ligand-exchange pathway from GeH4 + Zn(C2H5)2 to GeH3CH2CH3 + ZnH(C2H5) in the gas phase by transition-state theory with Eckart tunneling on CCSD(T)//ωB97X-D3(BJ) (remark: not checked against measurements; its basis overbinds saddles with such heavy atoms, so the barrier is probably too low) => log₁₀ of the rate coefficient in cm³ molecule⁻¹ s⁻¹ at 100 °C in the high-pressure limit -35.2, log₁₀ of the rate coefficient in cm³ molecule⁻¹ s⁻¹ at 200 °C in the high-pressure limit -30.7, log₁₀ of the rate coefficient in cm³ molecule⁻¹ s⁻¹ at 300 °C in the high-pressure limit -27.7, log₁₀ of the rate coefficient in cm³ molecule⁻¹ s⁻¹ at 400 °C in the high-pressure limit -25.6
hydroxylated m-HfO2(-111) slab with 2.3 singly coordinated and 2.3 bridge-bonded OH groups per nm² of surface, C atom (bonded to N and 2 C; C-N 1.35 Å, C-C 1.40 to 1.41 Å) of intact adsorbed benzotriazole, adsorbate coverage of 0.76 per nm² by r²SCAN on r²SCAN+rVV10 geometries => ground-state Bader charge of C 0.36 e, final-state Bader charge of C, including the core-hole charge -0.79 e, adsorbate's uptake of Bader electrons in response to core ionisation (overstates the charge transfer) 0.11
amorphous SiO2 with 4.1×10¹⁴ OH/cm², TaCl5 adsorbed, cell footprint 1.45 nm² by ωB97M-V//r²SCAN+rVV10 (remark: not checked against measurements; one patch of a glass that a learned potential made; the slab has a lower form) => molecular adsorption energy, E(surface + molecule) − E(surface) − E(molecule) -1.25 eV
hydrogenated amorphous silicon carbon nitride (SiCN:H) with 39 at.% H (model composition Si36N22C28H54), reaction Si-CH3 + H2 → Si-H + CH4 of one molecule with one Si-CH3 bond, for one representative 1.87 Å Si–C bond, attacked Si coordinated by 2 N and 2 C, leaving C by 3 H and 1 Si, at 107°, 111° and 115° to the breaking bond by r²SCAN+rVV10 (remark: the glass is a bond-switching model) => ZPVE contribution to the reactant-complex energy (w.r.t. the infinitely separated molecule and glass) 0.07 eV, ZPE correction to the reaction energy (relative to the free gas and the empty glass, by-product removed to the gas phase) 0.17 eV
reaction Ti(cyclo[CCHCHCHCH])(N(CH3)2)3* → Ti(N(CH3)2)3* + cyclo[CCHCHCHCH]* on Si-terminated TiSi(210) (axes b < c < a) by RPBE//rev-vdW-DF2 (remark: this method puts whole depositions too far uphill) => reaction energy with each species adsorbed separately -0.48 eV
Cu(111) slab, initially bare, with Cl surface coverage of 4.6 atoms per square nanometre, reaction Cl(g) → Cl(surface), simulation cell with a 0.66 nm² cross-section parallel to the surface by r²SCAN+rVV10 (remark: this method missed its lab check) => mean differential reaction energy over the range from zero to this coverage -3.64 eV
non-crystalline In–Ga–Zn oxide with [In]:[Ga]:[Zn] = 10:1:1, In atom (bonded to 5 O and 1 H; to 5 O without the defect; 2.24 Å from the defect) at interstitial H (charge -1; as H on metal; nearest metals In at 1.9 Å, In at 2.2 Å, In at 2.5 Å, In at 3.4 Å and In at 3.6 Å) by r²SCAN (remark: not checked against measurements; a learned potential made the glass; usually not the lowest form at this charge; includes a lasting rearrangement of the glass; without the cell's charged background, about 0.2 eV higher per unit of positive charge; with the core hole its sign may differ) => ΔEB(In 1s, initial state) with respect to the pristine-film In average 0.07 eV, initial-state indium 1s core-electron binding energy minus that of the same atom without the defect -0.14 eV
single hydrogen atom on the (111) face of rhodium by GGA-PBEsol => distance to the closest Rh atom at the energetically most favorable site 1.85 angstrom, height h at the preferred adsorption site, above the top atom of the clean surface 1.00 angstrom, net atomic charge from Bader analysis at the most stable site -0.14 e, absolute Hirshfeld spin moment of the adatom at its most stable site 0.00 μB, energy in the hcp hollow less that in the fcc hollow 0.031 eV
aqueous [TeOF4(OH)]⁻, octahedral, singlet by ωB97M-V/SMD//B3LYP-D4 with 12 explicit outer waters => net IAO charge on the outer-sphere waters -0.10 e
gas-phase reaction GeMe4 + H2S → GeMe3(SH) + CH4 by PBE0-D3(BJ) (remark: not checked against measurements; the barrier from the reactants' complex may be much higher) => ΔH^‡ at 298 K for one step, referenced to isolated reactants 187.7 kJ mol⁻¹, entropy of activation at 298 K and 1 bar (elementary step, from separated reactants) -133 J/(mol K)
bare Mo(110), reaction SiH3(NiPr2) → SiH2(NiPr2)* + H* (SiH3(NiPr2) = (diisopropylamino)silane) at a full inhibitor layer of aniline (bound by aniline → C6H6N* + ½ H2; 2.6 per nm²), 1.54 nm² cell, gas at 10 Pa by transition-state theory on rev-vdW-DF2//r²SCAN+rVV10 (remark: not checked against measurements; a product has no bond to the surface, and might desorb; other bonds change too; with estimated vibrations) => lg(r_net / s⁻¹) per site, competing pathways excluded, T = 150 °C -12.1, lg(r_net / s⁻¹) per site, competing pathways excluded, T = 250 °C -10.2, lg(r_net / s⁻¹) per site, competing pathways excluded, T = 350 °C -8.8
aqueous cleavage of the Si-H bond of Si-H on the dimer of a nine-atom cage cut from Si(100) and capped with H (a cluster model of silicon) by HF, 3 extra explicit H2O, [etchant] = 1 M, direct route, no adduct by r²SCAN-D4/SMD//B3LYP-D4 (remark: this method missed its lab check; the change with temperature is unreliable) => log₁₀(k_TST/s⁻¹) per bond (80 °C, [etchant] = 1 M) -3.8
the reaction Ru(MeCp)2(g) + 5 H2(g) → Ru(s) + 6 C2H4(g) by ωB97M-V with measured sublimation enthalpies (remark: this method missed its lab check) => 298 K reaction enthalpy 1.31 eV
surface decomposition of Al(C2H5)F* to Al(C2H5)* + F* on the Al termination of RuAl(100) by optB88-vdW//rev-vdW-DF2 (remark: the same calculation in rev-vdW-DF2 missed its lab check) => transition-state energy relative to the adsorbed reactant 0.81 eV
ordered Hf0.5Zr0.5O2 in Pc, no. 7, pair made of a hydrogen interstitial and tungsten replacing hafnium (H(i)–W(Hf)), atomically ordered alloy, global-minimum geometry for each charge state q by DD-r²SCAN (remark: not checked against measurements) => Ω_rel at q = 0 -1.8 Å^3
low-density amorphous InGaZnO4 (5.24 g/cm³), O atom (neighbours Ga at 1.86 Å (which has 4 O), Ga at 1.87 Å (4 O), In at 2.23 Å (5 O)), quenched structure 3, no defects by r²SCAN ΔSCF (remark: not checked against measurements; a learned potential made the glass) => EB(O 1s) − ⟨EB(O 1s, defect-free film)⟩ 0.51 eV